Simulation summary

Within HSEsol, the neutral Ti_Rh defect in TiRhCu₄ (space group F-43m, cubic) (24-atom simulation cell) is found to have a density of states within about 0.4 eV of the Fermi level of 0.546 states/eV per atom.
Within r2SCAN+SOC, Ag substituting for Bi (next to 1 Bi and 3 Pd) in PtPd3Bi8 (space group R-3) (1 in 16) is found to have a density of states within about 0.4 eV of the Fermi level of 0.453 states/eV per atom.
Within MVS, Ge₂SnSiC₆ (space group Cm, monoclinic) is found to have a density of states within about 0.4 eV of the Fermi level of 0.160 states/eV per atom.
The Sn_Hf defect (13-fold site) in Hf₅Te₄ (space group I4/m, tetragonal) (1 in every 15 substituted) was studied in r2SCAN+rVV10+SOC, where its density of states within about 0.4 eV of the Fermi level equals 0.507 states/eV per atom.
Ta2Ni2GeSi (space group Pmc21) was studied in r²SCAN, where its density of states within about 0.4 eV of the Fermi level equals 0.536 states/eV per atom.
Within HSE06, the neutral Y_In defect in Y₆RhIn₂ (space group P-62m, hexagonal) (27-atom simulation cell) is found to have a density of states within about 0.4 eV of the Fermi level of 0.988 states/eV per atom.
Ni₂Se₃ (space group R-3c, rhombohedral) was studied in HSE12, where its density of states within about 0.4 eV of the Fermi level equals 0.392 states/eV per atom.
FeCu₂Al₄ (space group I4/mmm, tetragonal) was studied in LDA, where its density of states within about 0.4 eV of the Fermi level equals 0.483 states/eV per atom.
The neutral Nᵢ defect in Mg₁₅Bi (space group P-6m2, hexagonal) (32-atom simulation cell) was studied in SCAN, where its density of states within about 0.4 eV of the Fermi level equals 0.401 states/eV per atom.
The Rh_Pt defect (next to 3 Pt and 3 Te) in mitrofanovite Pt₃Te₄ (space group R-3m, rhombohedral) (Rh doping level: 8.33%) was studied in PBEsol, where its density of states within about 0.4 eV of the Fermi level equals 0.355 states/eV per atom.
Within MGGAC, the In_Al defect (site 2 of 3) in RuCo₂Ni₃Al₆ (space group P2/m, monoclinic) (In doping level: 16.7%) is found to have a density of states within about 0.4 eV of the Fermi level of 0.359 states/eV per atom, a spin polarisation near the Fermi level of 11.79 %, a net spin moment of the cell of 1.404 μB and a largest spin moment on one atom of 0.976 μB.
Within r2SCAN-L, the In_Nb defect in alpha-NbPd₃ (1 in every 9 substituted) is found to have a density of states within about 0.4 eV of the Fermi level of 0.506 states/eV per atom.